{"formula": "C on Si's site near the interface of nitrided SiO2 on the polar faces of 4H-SiC", "case": "0.9 Å into the amorphous SiO2 from interface 2, the C face, (000-1), of 4H-SiC against nitrided SiO2, at a site bonded to 1 C + 3 O", "xc": "r2SCAN", "remark": "one site in one model; a metastable level in HSE06; includes a wider rearrangement of the stack; its depth differs with its charge; the same calculation in HSE06 missed its lab check", "Fermi level above the 4H-SiC VBM at which charge states -1 and -2 have equal formation energy [eV]": 2.04}
{"formula": "bimolecular oxidative-addition reaction between Ru(CO)4(g) and HF(g) producing RuHF(CO)4(g)", "xc": "ωB97X-D3(BJ)", "Hirshfeld charge of Ru in the first reactant [e]": 0.13, "length of the reacting F–H bond in the second reactant [Å]": 0.93, "F–H Mayer bond order in the second reactant (reacting bond)": 0.97, "charge on the fluorine centre in the second reactant by Hirshfeld partitioning [e]": -0.22}
{"formula": "the aqueous equilibrium [Au(C3H3O4)(OH)(H2O)2]⁺ ⇌ [Au(C3H2O4)(OH)(H2O)] + H2O + H⁺", "case": "ligand, in any protonation state: malonate", "xc": "PBE0-D3(BJ)/SMD//B3LYP-D4 with 12 explicit outer waters", "remark": "the same calculation in ωB97M-V/SMD missed its lab check; the method's mean absolute error on like measurements is 2.2 log units", "pKa value at 25 °C": -0.3}
{"formula": "bixbyite Y2O3", "case": "O interstitial complexed with substitutional Si on the Y site, charge +1, C1 symmetry, local vibrational mode: the 5th highest of 5", "xc": "r2SCAN", "remark": "may lie within the host's longitudinal optical band", "fraction of the mode's kinetic energy localized on the defect's O atom": 0.15, "fraction of the mode's kinetic energy localized on the defect's Si atom": 0.14, "fractional contribution of a nearby oxygen atom to the kinetic energy of the mode (greater of 2 such contributions)": 0.14, "modal KE fraction (nearby O, lower value of 2)": 0.08, "fraction of the mode's kinetic energy on one O atom 1.47 Å from the defect O atom": 0.07, "modal KE fraction (O neighbour, 1.65 Å from defect Si)": 0.06}